Calculated properties

1. AlAsPY (Pmm2), tellurium replacing phosphorus (TeP), 1 in 8: r²SCAN ΔE_sub 0.35 eV
2. elemental selenium (P3_121), substitutional arsenic atom (AsSe), 1 in 27: r2SCAN+D3(BJ) (remark: doubtful: it includes the strain energy of another functional's geometry) ΔE_sub 0.49 eV
3. gamma-Ge3N4 (Fd-3m), Ga substituting for Ge (4-fold site), 1 in 12: PET-OMat-S (machine-learned potential) ΔE_sub 0.28 eV
4. InGaO3 (R32), Sn substituting for In, 1 in 8: PET-OMat-S+D3(BJ) (machine-learned potential) ΔE_sub 0.22 eV
5. lithium metagermanate (Cmc2_1), silicon replacing germanium (SiGe), 1 in 6: r2SCAN+rVV10 ΔE_sub -3.56 eV
6. Zr2V3Fe (R-3m), Mo substituting for Zr, 1 in 8: PET-OMat-S (machine-learned potential) ΔE_sub 0.30 eV
7. Si4GeC (Pm), Sb substituting for Si (site 7 of 8), 1 in 24: GGA-PBE (remark: doubtful: it includes the strain energy of another functional's geometry) ΔE_sub -0.06 eV
8. WMoSeTe3 (P-3m1), S substituting for Te (site 2 of 3), 1 in 18: optB88-vdW (remark: doubtful: it includes the strain energy of another functional's geometry) ΔE_sub -1.61 eV
9. HfSi4Ti (P-1), scandium replacing hafnium (ScHf), 1 in 6: SevenNet-l3i5 (machine-learned potential) ΔE_sub 0.10 eV
10. GaInS2 (R3m), lead replacing indium (PbIn), 1 in 7: LDA (remark: doubtful: it includes the strain energy of another functional's geometry) ΔE_sub 1.70 eV
11. elemental iron (I4/mmm), substitutional aluminum atom (AlFe), 1 in 32: GGA-PBE ΔE_sub -0.68 eV
12. Ag2Cu3Se4 (P-43m), Ca substituting for Ag (site 1 of 2), 1 in 8: GGA-PBEsol ΔE_sub -2.39 eV
13. cubic Laves phase Mo2Zr, nickel replacing molybdenum (NiMo), 1 in 16: GGA-PBEsol ΔE_sub 0.29 eV
14. B3O6Sc (C2), magnesium replacing scandium (MgSc), 1 in 4: optB86b-vdW (remark: doubtful: it includes the strain energy of another functional's geometry) ΔE_sub 4.34 eV
15. NiAs-type MgTe (P63/mmc), Bi substituting for Te, 1 in 24: LDA (remark: doubtful: it includes the strain energy of another functional's geometry) ΔE_sub 2.27 eV
16. NbSi6Ta2 (C222), vanadium replacing niobium, 1 in 4: PET-OMat-S (machine-learned potential) ΔE_sub 0.36 eV
17. In2GaAl2Sb5 (Cm), Ge substituting for Al (site 1 of 2), 1 in 6: PET-OMAD-S+D3(BJ) (machine-learned potential) ΔE_sub 0.61 eV
18. B2 nickel monoaluminide, germanium replacing aluminum (GeAl), 1 in 16: PET-OMat-S (machine-learned potential) ΔE_sub 1.07 eV
19. Ge3N8Si3 (C2), boron replacing germanium (BGe) (site 1 of 2), 1 in 6: PBE+D3(BJ) (remark: doubtful: it includes the strain energy of another functional's geometry) ΔE_sub -0.18 eV
20. Mg2Pt (Fm-3m), cadmium replacing magnesium (CdMg), 1 in 16: PET-OMAD-S (machine-learned potential) ΔE_sub 0.46 eV
21. tetragonal γ-lithium aluminium oxide, magnesium replacing lithium (MgLi), 1 in 8: PET-OMat-S+D3(BJ) (machine-learned potential) ΔE_sub 1.31 eV
22. galena (lead monosulfide) (Fm-3m), indium replacing lead (InPb), 1 in 16: SevenNet-l3i5 (machine-learned potential) ΔE_sub 0.37 eV
23. silver aluminium oxide (P6_3/mmc), fluorine replacing oxygen (FO), 1 in 16: SevenNet-l3i5 (machine-learned potential) ΔE_sub -0.46 eV
24. Ga2In2Se3Te (P3m1), antimony replacing selenium (SbSe) (site 1 of 3), 1 in 12: MACE-MPA-0+D3(BJ) (machine-learned potential) ΔE_sub 1.48 eV
25. HfSe4Sn (P-3m1), tellurium replacing selenium (TeSe) (next to 3 Hf), 1 in 16: TPSS (remark: doubtful: it includes the strain energy of another functional's geometry) ΔE_sub 0.83 eV
26. LaPd2Sb2 (P4/nmm), strontium replacing lanthanum (SrLa), 1 in 6: GGA-PBE (remark: doubtful: it includes the strain energy of another functional's geometry) ΔE_sub 0.36 eV
27. TiTaAl6 (P4/mmm), Sc substituting for Ti, under +1% of biaxial strain in the (001) plane, 1 in 4: GGA-PBE ΔE_sub 0.22 eV
28. MoS2Se2W (P3m1), phosphorus replacing sulfur (PS) (next to 3 Mo), under -1.5% of biaxial strain in the (0001) plane, 1 in 8: optB88-vdW (remark: doubtful: it includes the strain energy of another functional's geometry) ΔE_sub 2.10 eV
29. Pt2S2SeTe (P3m1), Cl substituting for Se, 1 in 4: rev-vdW-DF2 ΔE_sub 0.47 eV
30. GeSi2 (P1), Sn substituting for Si (site 2 of 8), 1 in 16: GGA-PBE ΔE_sub 0.50 eV
31. In2AlAsSb2 (P3m1), Zn substituting for In (next to 1 As and 3 Sb), 1 in 8: GGA-PBE ΔE_sub 0.22 eV
32. cubic strontium titanium trioxide (Pm-3m), nickel replacing titanium (NiTi), 1 in 8: GGA-PBE ΔE_sub 8.14 eV